{"formula": "non-crystalline In–Ga–Zn oxide with [In]:[Ga]:[Zn] = 1:1:2", "case": "O atom (neighbours Zn at 1.81 Å (which has 3 O), Zn at 1.97 Å (4 O), In at 2.08 Å (4 O); 3.97 Å from the defect) at an O vacancy holding one H (charge 0; as H on metal; the missing O was bonded to 3 In and 1 Zn; nearest metals Zn at 1.9 Å, In at 2.2 Å, In at 2.8 Å, In at 3.4 Å and Zn at 3.8 Å)", "xc": "HSE06 on r2SCAN geometries", "remark": "a learned potential made the glass; this form is never the stable one in HSE06", "integrated s spin density within the atom's PAW sphere [electrons]": 0.007, "p-orbital spin population in the atom's PAW sphere [electrons]": 0.111}
{"formula": "amorphous gallium-zinc oxide (1:2 Ga:Zn)", "case": "Ga atom (neighbours O at 1.84, 1.84, 1.86 and 1.88 Å; nearest metal Zn at 2.75 Å; 4.42 Å from the defect) at an O vacancy (charge +1; the missing O was bonded to 4 Zn; nearest metals Zn at 1.7 Å, Zn at 2.1 Å, Zn at 2.1 Å, Zn at 2.6 Å and Zn at 3.2 Å)", "xc": "HSE06 on r2SCAN geometries", "remark": "a learned potential made the glass; this form is never the stable one in HSE06", "integrated s spin density within the atom's PAW sphere [electrons]": 0.006, "p-orbital spin population in the atom's PAW sphere [electrons]": 0.006, "d spin density integrated over the atom's PAW sphere [electrons]": 0.001}
{"formula": "a-InGaZnO4 model prepared by cooling at 270 K/ps", "case": "O atom (neighbours Zn at 1.86 Å (which has 3 O), Ga at 1.88 Å (3 O), Zn at 1.93 Å (4 O); 2.49 Å from the defect) at an O vacancy (charge +1; the missing O was bonded to 1 Ga and 2 Zn; nearest metals Ga at 1.6 Å, Zn at 2.0 Å, Zn at 2.4 Å, Ga at 2.7 Å and Ga at 2.7 Å)", "xc": "DFT-r2SCAN", "remark": "a learned potential made the glass; this form is never the stable one in HSE06", "integrated s spin density within the atom's PAW sphere [electrons]": 0.009, "p-orbital spin population in the atom's PAW sphere [electrons]": 0.061}
{"formula": "amorphous indium-zinc oxide (2:1 In:Zn)", "case": "O atom (neighbours Zn at 2.00 Å (which has 4 O), In at 2.08 Å (4 O), In at 2.17 Å (5 O), In at 2.31 Å (6 O); 2.79 Å from the defect) at an O vacancy (charge +1; the missing O was bonded to 3 In; nearest metals In at 1.9 Å, In at 2.1 Å, In at 2.2 Å, Zn at 3.5 Å and Zn at 3.6 Å)", "xc": "LAK on r2SCAN geometries", "remark": "a learned potential made the glass; the structure isn't a minimum in HSE06; it may ionize in a larger cell; this form is never the stable one in HSE06", "integrated s spin density within the atom's PAW sphere [electrons]": 0.006, "p-orbital spin population in the atom's PAW sphere [electrons]": 0.052}
{"formula": "amorphous indium-gallium oxide (2:1 In:Ga)", "case": "O atom (neighbours Ga at 1.86 Å (which has 4 O), In at 2.22 Å (5 O), In at 2.24 Å (6 O); 2.43 Å from the defect) at an O vacancy (charge +1; the missing O was bonded to 2 In and 2 Ga; nearest metals In at 1.8 Å, Ga at 2.0 Å, In at 2.3 Å, Ga at 2.8 Å and Ga at 3.4 Å)", "xc": "DFT-r2SCAN", "remark": "a learned potential made the glass; it may ionize in a larger cell; this form is never the stable one in HSE06", "integrated s spin density within the atom's PAW sphere [electrons]": 0.009, "p-orbital spin population in the atom's PAW sphere [electrons]": 0.048}
{"formula": "amorphous gallium-zinc oxide (2:1 Ga:Zn)", "case": "Ga atom (neighbours O at 1.78, 1.81 and 1.83 Å; nearest metal Zn at 3.01 Å; 1.86 Å from the defect) at an O vacancy (charge +1; the missing O was bonded to 3 Ga; nearest metals Ga at 1.6 Å, Ga at 1.9 Å, Ga at 2.2 Å, Zn at 3.4 Å and Ga at 3.5 Å)", "xc": "HSE06 on r2SCAN geometries", "remark": "a learned potential made the glass; this form is never the stable one in HSE06", "integrated s spin density within the atom's PAW sphere [electrons]": 0.014, "p-orbital spin population in the atom's PAW sphere [electrons]": 0.037, "d spin density integrated over the atom's PAW sphere [electrons]": 0.014}
{"formula": "amorphous gallium-zinc oxide (5:1 Ga:Zn)", "case": "Ga atom (neighbours O at 1.86, 1.86, 1.88 and 1.89 Å; nearest metal Ga at 3.09 Å; 4.24 Å from the defect) at an O vacancy (charge +1; the missing O was bonded to 2 Ga and 2 Zn; nearest metals Ga at 1.8 Å, Zn at 2.0 Å, Zn at 2.2 Å, Ga at 2.3 Å and Ga at 3.2 Å)", "xc": "LAK on r2SCAN geometries", "remark": "a learned potential made the glass; this form is never the stable one in HSE06", "integrated s spin density within the atom's PAW sphere [electrons]": 0.004, "p-orbital spin population in the atom's PAW sphere [electrons]": 0.002, "d spin density integrated over the atom's PAW sphere [electrons]": 0.001}
{"formula": "amorphous indium-zinc oxide (1:3 In:Zn)", "case": "In atom (neighbours O at 2.08, 2.09, 2.15, 2.16 and 2.33 Å; nearest metal Zn at 3.11 Å; 3.46 Å from the defect) at interstitial H (charge 0; as H on metal; nearest metals Zn at 1.7 Å, Zn at 1.8 Å, Zn at 2.5 Å, Zn at 2.8 Å and Zn at 2.8 Å)", "xc": "LAK on r2SCAN geometries", "remark": "a learned potential made the glass; the structure isn't a minimum in HSE06; this form is never the stable one in HSE06", "integrated s spin density within the atom's PAW sphere [electrons]": -0.001, "p-orbital spin population in the atom's PAW sphere [electrons]": -0.001, "d spin density integrated over the atom's PAW sphere [electrons]": 0.000}
{"formula": "amorphous Ga2O3", "case": "O atom (neighbours Ga at 1.85 Å (which has 4 O), Ga at 1.96 Å (4 O), Ga at 2.07 Å (5 O); 2.6 Å from the defect) at an O vacancy (charge +1; the missing O was bonded to 3 Ga; nearest metals Ga at 1.7 Å, Ga at 2.3 Å, Ga at 3.1 Å, Ga at 3.3 Å and Ga at 3.6 Å)", "xc": "LAK on r2SCAN geometries", "remark": "a learned potential made the glass; this form is never the stable one in HSE06", "integrated s spin density within the atom's PAW sphere [electrons]": 0.007, "p-orbital spin population in the atom's PAW sphere [electrons]": 0.048}
{"formula": "amorphous gallium-zinc oxide (1:5 Ga:Zn)", "case": "Zn atom (neighbours O at 1.90, 1.91, 1.96 and 2.03 Å; nearest metal Zn at 2.81 Å; 4.6 Å from the defect) at an O vacancy (charge +1; the missing O was bonded to 2 Ga and 1 Zn; nearest metals Ga at 1.8 Å, Ga at 2.0 Å, Zn at 2.6 Å, Zn at 3.0 Å and Zn at 3.4 Å)", "xc": "LAK on r2SCAN geometries", "remark": "a learned potential made the glass; this form is never the stable one in HSE06", "integrated s spin density within the atom's PAW sphere [electrons]": 0.004, "p-orbital spin population in the atom's PAW sphere [electrons]": 0.006, "d spin density integrated over the atom's PAW sphere [electrons]": 0.005}
{"formula": "non-crystalline In–Ga–Zn oxide with [In]:[Ga]:[Zn] = 2:3:1", "case": "O atom (neighbours Ga at 1.96 Å (which has 3 O), Zn at 1.97 Å (4 O), Ga at 2.03 Å (5 O), In at 2.19 Å (5 O); 2.45 Å from the defect) at an O vacancy (charge +1; the missing O was bonded to 1 In and 2 Ga; nearest metals Ga at 1.8 Å, In at 2.3 Å, Ga at 2.6 Å, Ga at 3.4 Å and Ga at 3.8 Å)", "xc": "HSE06 on r2SCAN geometries", "remark": "a learned potential made the glass; this form is never the stable one in HSE06", "integrated s spin density within the atom's PAW sphere [electrons]": 0.018, "p-orbital spin population in the atom's PAW sphere [electrons]": 0.061}
{"formula": "amorphous In-Ga-Zn oxide (In:Ga:Zn = 2:1:2)", "case": "O atom (neighbours Zn at 2.02 Å (which has 3 O), Zn at 2.09 Å (4 O), In at 2.15 Å (5 O), In at 2.18 Å (6 O); 2.74 Å from the defect) at an O vacancy (charge +1; the missing O was bonded to 1 In and 3 Zn; nearest metals Zn at 1.6 Å, Zn at 1.9 Å, In at 2.5 Å, Zn at 3.2 Å and Zn at 3.5 Å)", "xc": "HSE06 on r2SCAN geometries", "remark": "a learned potential made the glass; this form is never the stable one in HSE06", "integrated s spin density within the atom's PAW sphere [electrons]": 0.004, "p-orbital spin population in the atom's PAW sphere [electrons]": 0.023}
{"formula": "non-crystalline In–Ga–Zn oxide with [In]:[Ga]:[Zn] = 1:3:6", "case": "Zn atom (neighbours O at 1.89, 1.96 and 1.97 Å; nearest metal Zn at 2.58 Å; 1.96 Å from the defect) at an O vacancy holding one H (charge 0; as H on metal; the missing O was bonded to 4 Zn; nearest metals Zn at 2.0 Å, Zn at 2.0 Å, Zn at 2.0 Å, Zn at 2.2 Å and Zn at 3.2 Å)", "xc": "LAK on r2SCAN geometries", "remark": "a learned potential made the glass; it may ionize in a larger cell; this form is never the stable one in HSE06", "integrated s spin density within the atom's PAW sphere [electrons]": 0.062, "p-orbital spin population in the atom's PAW sphere [electrons]": 0.058, "d spin density integrated over the atom's PAW sphere [electrons]": 0.008}
{"formula": "amorphous In-Zn oxide (In:Zn = 1:2)", "case": "In atom (neighbours O at 2.05, 2.13, 2.15, 2.15 and 2.20 Å; nearest metal Zn at 2.93 Å; 3.23 Å from the defect) at an O vacancy holding two H (charge +1; as two H on metals; the missing O was bonded to 1 In and 3 Zn; nearest metals Zn at 1.7 Å, In at 1.9 Å, Zn at 2.2 Å, Zn at 2.7 Å and In at 3.2 Å)", "xc": "HSE06 on r2SCAN geometries", "remark": "a learned potential made the glass; this form is never the stable one in HSE06", "integrated s spin density within the atom's PAW sphere [electrons]": -0.001, "p-orbital spin population in the atom's PAW sphere [electrons]": -0.001, "d spin density integrated over the atom's PAW sphere [electrons]": 0.001}
{"formula": "non-crystalline In–Ga–Zn oxide with [In]:[Ga]:[Zn] = 10:1:1", "case": "In atom (neighbours O at 2.08, 2.14, 2.17, 2.21, 2.27 and 2.31 Å; nearest metal In at 3.21 Å; 4.69 Å from the defect) at an O vacancy (charge +1; the missing O was bonded to 4 In; nearest metals In at 2.2 Å, In at 2.2 Å, In at 2.3 Å, In at 2.3 Å and In at 3.4 Å)", "xc": "LAK on r2SCAN geometries", "remark": "a learned potential made the glass; it may ionize in a larger cell; this form is never the stable one in HSE06", "integrated s spin density within the atom's PAW sphere [electrons]": 0.005, "p-orbital spin population in the atom's PAW sphere [electrons]": 0.003, "d spin density integrated over the atom's PAW sphere [electrons]": 0.001}
{"formula": "amorphous indium-gallium oxide (1:5 In:Ga)", "case": "O atom (neighbours Ga at 1.86 Å (which has 4 O), Ga at 1.93 Å (5 O), In at 2.04 Å (5 O); 2.59 Å from the defect) at interstitial H (charge 0; as unbonded H; nearest metals Ga at 2.2 Å, Ga at 2.9 Å, Ga at 3.0 Å, Ga at 3.1 Å and Ga at 3.1 Å)", "xc": "HSE06 on r2SCAN geometries", "remark": "a learned potential made the glass; this form is never the stable one in HSE06", "integrated s spin density within the atom's PAW sphere [electrons]": 0.001, "p-orbital spin population in the atom's PAW sphere [electrons]": 0.029}
{"formula": "non-crystalline In–Ga–Zn oxide with [In]:[Ga]:[Zn] = 3:2:1", "case": "Ga atom (neighbours O at 1.82, 1.87, 1.88 and 1.90 Å; nearest metal Zn at 2.99 Å; 2.31 Å from the defect) at an O vacancy (charge +1; the missing O was bonded to 2 In and 2 Ga; nearest metals In at 2.1 Å, Ga at 2.3 Å, In at 2.3 Å, Ga at 2.4 Å and In at 3.0 Å)", "xc": "HSE06 on r2SCAN geometries", "remark": "a learned potential made the glass; it may ionize in a larger cell; this form is never the stable one in HSE06", "integrated s spin density within the atom's PAW sphere [electrons]": 0.005, "p-orbital spin population in the atom's PAW sphere [electrons]": 0.003, "d spin density integrated over the atom's PAW sphere [electrons]": 0.003}
{"formula": "non-crystalline In–Ga–Zn oxide with [In]:[Ga]:[Zn] = 1:2:1", "case": "Ga atom (neighbours O at 1.80, 1.86 and 1.92 Å; nearest metal Ga at 2.78 Å; 2.54 Å from the defect) with the most spin in its sphere at an O vacancy holding one H (charge 0; as H on metal; the missing O was bonded to 1 In, 1 Ga and 1 Zn; nearest metals In at 2.0 Å, Zn at 2.1 Å, Ga at 2.5 Å, Ga at 3.2 Å and Zn at 3.5 Å)", "xc": "LAK on r2SCAN geometries", "remark": "a learned potential made the glass; this form is never the stable one in HSE06", "integrated s spin density within the atom's PAW sphere [electrons]": 0.073, "p-orbital spin population in the atom's PAW sphere [electrons]": 0.102, "d spin density integrated over the atom's PAW sphere [electrons]": 0.016}
{"formula": "amorphous gallium-zinc oxide (1:1 Ga:Zn)", "case": "H atom (neighbours Zn at 1.65 Å (which has 3 O), Zn at 1.73 Å (3 O); nearest O at 2.50 and 2.78 Å) at an O vacancy holding one H (charge 0; as H on metal; the missing O was bonded to 1 Ga and 3 Zn; nearest metals Zn at 1.7 Å, Zn at 2.0 Å, Ga at 2.2 Å, Zn at 2.3 Å and Ga at 3.3 Å)", "xc": "HSE06 on r2SCAN geometries", "remark": "a learned potential made the glass; this form is never the stable one in HSE06", "integrated s spin density within the atom's PAW sphere [electrons]": 0.002}
{"formula": "non-crystalline In–Ga–Zn oxide with [In]:[Ga]:[Zn] = 2:1:1", "case": "In atom (neighbours O at 2.04, 2.13, 2.22, 2.25 and 2.34 Å; nearest metal Zn at 3.11 Å; 4.52 Å from the defect) at an O vacancy (charge +1; the missing O was bonded to 2 In and 2 Zn; nearest metals Zn at 1.8 Å, Zn at 1.9 Å, In at 2.0 Å, In at 2.4 Å and Ga at 3.7 Å)", "xc": "DFT-r2SCAN", "remark": "a learned potential made the glass; it may ionize in a larger cell; this form is never the stable one in HSE06", "integrated s spin density within the atom's PAW sphere [electrons]": 0.011, "p-orbital spin population in the atom's PAW sphere [electrons]": 0.005, "d spin density integrated over the atom's PAW sphere [electrons]": 0.001}
{"formula": "amorphous indium-zinc oxide (1:5 In:Zn)", "case": "H atom (neighbours Zn at 1.74 Å (which has 4 O), Zn at 2.23 Å (4 O); nearest O at 2.25 and 2.30 Å) with the most spin in its sphere at interstitial H (charge 0; as H on metal; nearest metals Zn at 1.7 Å, Zn at 2.2 Å, Zn at 2.6 Å, In at 2.6 Å and Zn at 2.6 Å)", "xc": "HSE06 on r2SCAN geometries", "remark": "a learned potential made the glass; this form is never the stable one in HSE06", "integrated s spin density within the atom's PAW sphere [electrons]": 0.260}
{"formula": "non-crystalline In–Ga–Zn oxide with [In]:[Ga]:[Zn] = 3:1:2", "case": "H atom (neighbours Zn at 1.74 Å (which has 4 O), In at 1.87 Å (5 O), In at 2.37 Å (5 O); nearest O at 2.60 and 2.63 Å) at an O vacancy holding one H (charge 0; as H on metal; the missing O was bonded to 2 In, 1 Ga and 1 Zn; nearest metals Zn at 1.9 Å, Ga at 2.0 Å, In at 2.1 Å, In at 2.2 Å and Ga at 3.7 Å)", "xc": "DFT-r2SCAN", "remark": "a learned potential made the glass; it may ionize in a larger cell; this form is never the stable one in HSE06", "integrated s spin density within the atom's PAW sphere [electrons]": 0.016}
{"formula": "amorphous indium-gallium oxide (1:1 In:Ga)", "case": "O atom (neighbours Ga at 1.91 Å (which has 4 O), In at 2.05 Å (4 O), In at 2.19 Å (5 O); 3.4 Å from the defect) at an O vacancy holding one H (charge 0; as H on metal; the missing O was bonded to 3 In and 1 Ga; nearest metals In at 1.6 Å, Ga at 2.2 Å, In at 2.3 Å, In at 3.3 Å and Ga at 3.6 Å)", "xc": "HSE06 on r2SCAN geometries", "remark": "a learned potential made the glass; this form is never the stable one in HSE06", "integrated s spin density within the atom's PAW sphere [electrons]": 0.005, "p-orbital spin population in the atom's PAW sphere [electrons]": 0.056}
{"formula": "amorphous In-Ga-Zn oxide (In:Ga:Zn = 1:3:2)", "case": "O atom (neighbours Ga at 1.84 Å (which has 3 O), Ga at 2.04 Å (4 O), Zn at 2.11 Å (5 O), In at 2.34 Å (5 O); 2.87 Å from the defect) at an O vacancy (charge +1; the missing O was bonded to 2 Ga and 1 Zn; nearest metals Ga at 1.8 Å, Ga at 1.8 Å, Zn at 2.1 Å, Ga at 2.9 Å and Zn at 3.5 Å)", "xc": "HSE06 on r2SCAN geometries", "remark": "a learned potential made the glass; this form is never the stable one in HSE06", "integrated s spin density within the atom's PAW sphere [electrons]": 0.004, "p-orbital spin population in the atom's PAW sphere [electrons]": 0.057}